First-principles data

r²SCAN+rVV10 predicts that a film of Ni(001) on PtCoO$_{2}$(11$\bar{2}$0) has a W$_{sep}$ of 2.84 J/m², a work of adhesion (capped at twice the metal surface energy) of 2.84 J/m², a θ$_{c}$ of 92 deg and a film–substrate separation of 1.81 Å.
r²SCAN+rVV10 predicts that hexagonal MoC(10$\bar{1}$0)/cubic V(110) has a W$_{sep}$ of 6.96 J/m², a closest atomic contact across the interface of 1.87 Å and a Φ(film) − Φ(substrate) of 0.32 eV.
r²SCAN with HSE06 band edges predicts that TaNi$_{2}$Ga/3C-SiC(100) (remark: this method failed its lab check) has an n-SBH of 0.77 eV and a p-SBH of 1.45 eV.
r²SCAN+rVV10 with HSE06 band edges gives Fm-3m NaF(100) on I4/mmm SnF4(001) a valence band discontinuity ΔE$_{v}$ (positive if higher in the film) of 3.99 eV and a conduction band discontinuity ΔE$_{c}$ (positive if higher in the film) of 7.29 eV.
r²SCAN+rVV10 gives a film of Ni(111) on rutile-structured SiO$_{2}$(100) a film–substrate separation of 1.92 Å.
r²SCAN+rVV10 with HSE06 band edges gives the tetragonal In(110)/cubic LaAlO$_{3}$(100) contact (remark: this method failed a lab check: a barrier's change between two metals on one substrate) an n-SBH of 1.43 eV and a p-SBH of 3.44 eV.
r²SCAN+rVV10 gives cubic LaPb$_{3}$(110)/monoclinic La$_{2}$SiO$_{5}$(100) (remark: this method failed a lab check: work of separation) a W$_{sep}$ of 0.89 J/m².
r²SCAN+rVV10 gives cubic HfN(100)/orthorhombic KAuO$_{2}$(001) (remark: this method failed a lab check: work of separation) a W$_{sep}$ of 0.22 J/m².
r²SCAN with HSE06 band edges gives Rh2Si on Si(110), with segregated S (remark: this method failed its lab check) an n-SBH of 0.41 eV and a p-SBH of 0.71 eV.
r²SCAN+rVV10 with HSE06 band edges predicts that the cubic Ta(110)/tetragonal NdSF(001) contact (remark: this method failed a lab check: a barrier's change between two metals on one substrate; 4f levels left out) has an n-SBH of -0.28 eV and a p-SBH of 2.34 eV.
r²SCAN+rVV10 predicts that monoclinic Nb$_{2}$O$_{5}$(100)/tetragonal Sr$_{4}$P$_{2}$O(101) has a W$_{sep}$ of 1.87 J/m², a closest atomic contact across the interface of 2.36 Å and a potential step due to the interface dipole of 2.45 eV.
r²SCAN+rVV10 gives rhombohedral Ni$_{3}$Se$_{2}$(10$\bar{1}$1)/orthorhombic PdSe$_{2}$(001) a closest atomic contact across the interface of 2.33 Å and a potential step due to the interface dipole of -0.15 eV.